| Compound | System | Functional | Remark | Result |
|---|---|---|---|---|
| hydroxylated α-cristobalite SiO2(101) with 4.9 single silanols per nm² | reaction O-H* + MoOCl4 → O-MoOCl3* + HCl (first ligand exchange), 1.63 nm² cell | transition-state theory on ωB97M-V//r2SCAN+rVV10 | r2SCAN+rVV10 missed its lab check on barriers; the products lie above the transition state | lg(r/s⁻¹) per free surface site, gas → TS, 1 Torr, 100 °C 4.4; lg(r/s⁻¹) per free surface site, gas → TS, 1 Torr, 200 °C 3.5; lg(r/s⁻¹) per free surface site, gas → TS, 1 Torr, 300 °C 3.0; lg(r/s⁻¹) per free surface site, gas → TS, 1 Torr, 400 °C 2.7; log₁₀ of the first-order rate constant for reaction from the adsorbed state, in s⁻¹, at 100 °C 4.7; log₁₀ of the first-order rate constant for reaction from the adsorbed state, in s⁻¹, at 200 °C 6.5 |
| Si0.5Ge0.5(100)-(2×1), with one H on each dimer atom | etch step (*Ge)2(*SiH)GeH + H2O(g) → (*Ge)2GeH(OH) + *SiH2 (H2O breaking the Ge-Si dimer bond), 1.22 nm² cell | transition-state theory on HSE06-D3(BJ)//r2SCAN+rVV10 | r2SCAN+rVV10 missed its lab check on barriers; one random arrangement of the alloy | log10 of the pseudo-first-order rate constant in s⁻¹ per free site, from the gas at 1 Torr and 25 °C -19.6; log10 of the pseudo-first-order rate constant in s⁻¹ per free site, from the gas at 1 Torr and 250 °C -9.9; log10 of the pseudo-first-order rate constant in s⁻¹ per free site, from the gas at 1 Torr and 600 °C -4.6; log10 of the first-order rate constant in s⁻¹ for reaction of the adsorbed reactant at 25 °C -13.6; log10 of the first-order rate constant in s⁻¹ for reaction of the adsorbed reactant at 250 °C -2.7 |
| otherwise H-saturated Si(001)(2×1) | reaction SnH4(g) → SnH3* + H* (dissociative adsorption) at the two atoms of one dimer (bare Si and bare Si), 2.36 nm² cell | transition-state theory on RPBE//r2SCAN+rVV10 | r2SCAN+rVV10 missed its lab check on barriers; a lower path may exist | lg(r/s⁻¹) per free surface site, gas → TS, 1 Torr, 600 °C 2.2; lg(r/s⁻¹) per free surface site, gas → TS, 1 Torr, 800 °C 2.3; lg(r/s⁻¹) per free surface site, gas → TS, 1 Torr, 1000 °C 2.4 |
| dimer-reconstructed Ge(100)-(2×1) surface with each dimer atom capped by one Cl | etch step (*Ge)GeCl3 + H(g) → *Ge• + GeHCl3(g) (H• breaking the last Ge-Ge back bond; once the site has reacted with 2 Cl2), 1.28 nm² cell | transition-state theory on HSE06-D3(BJ)//r2SCAN+rVV10 with a CCSD(T) cluster correction | this method missed its lab check on barriers; includes the strain of a crowded layer; semilocal DFT tends to lower or remove radicals' barriers | log10 of the pseudo-first-order rate constant in s⁻¹ per free site, from the gas at 1 Torr and 25 °C -3.0; log10 of the pseudo-first-order rate constant in s⁻¹ per free site, from the gas at 1 Torr and 250 °C 0.5; log10 of the pseudo-first-order rate constant in s⁻¹ per free site, from the gas at 1 Torr and 600 °C 2.4 |